Computed values

formula; space group; system; functional; remark; result
Cu1 Fe2 Ru9; No. 123; +0.75% biaxial strain in the (001) plane; DFT-PBEsol; -; "density of states within about 0.4 eV of the Fermi energy 1.178 states/eV per atom; spin polarization near the Fermi level -4.32 %; largest local magnetic moment (spin contribution) 1.095 Bohr magnetons; energy relative to the unstrained structure 1.805 meV atom⁻¹; average in-plane stress (tensile positive) 3.034 GPa"
Au1 In2; No. 62; -3% biaxial strain in the (001) plane, other dimensions held; OFR2; -; density of states within about 0.4 eV of the Fermi energy 0.372 states/eV per atom
ordered Sn0.5625Si0.4375; No. 156; +1.5% biaxial strain in the (0001) plane, other dimensions held; DFT-r2SCAN; -; "density of states within about 0.4 eV of the Fermi energy 0.132 states/eV per atom; energy relative to the unstrained structure 4.992 meV atom⁻¹; average in-plane stress (tensile positive) 1.841 GPa"
Te3 Y8; No. 166; on the lattice of Y8Se3; DFT-PBEsol; -; density of states within about 0.4 eV of the Fermi energy 1.006 states/eV per atom
ordered Al0.5In0.5; No. 38; -; DFT-PBEsol; -; "density of states within about 0.4 eV of the Fermi energy 0.466 states/eV per atom; ΔE vs. Pmma order 11.44 meV atom⁻¹"
Co1 Cu2 Sb8; No. 2; -; LDA (VWN); -; density of states within about 0.4 eV of the Fermi energy 0.441 states/eV per atom
ordered W1.5Mo0.5CuAl5; No. 123; -1% biaxial strain in the (001) plane; DFT-HSE06; doubtful: the average over energy may be far from the value at the Fermi level itself, and can even change the other way; density of states within about 0.4 eV of the Fermi energy 0.076 states/eV per atom
Ir3 Sn1 Y3; No. 63; -; DFT-HSE06; -; density of states within about 0.4 eV of the Fermi energy 0.499 states/eV per atom
C2 N1 O1 Zr4; No. 65; -; DFT-PBEsol; -; density of states within about 0.4 eV of the Fermi energy 0.284 states/eV per atom
Al5 As7 P1 Sb3; No. 160; -; TASK; -; density of states within about 0.4 eV of the Fermi energy 0.229 states/eV per atom
Mo2Re2S7Se; P3m1; -; HSE12s+SOC; -; density of states within about 0.4 eV of the Fermi energy 0.308 states/eV per atom
Ca1 Cu1 Ge3 Pd2 Sr1; No. 1; -1% uniaxial strain along [001]; DFT-HSE06; -; "density of states within about 0.4 eV of the Fermi energy 0.384 states/eV per atom; energy relative to the unstrained structure 0.337 meV atom⁻¹; longitudinal stress in uniaxial tension (+) or compression (−) -0.571 GPa"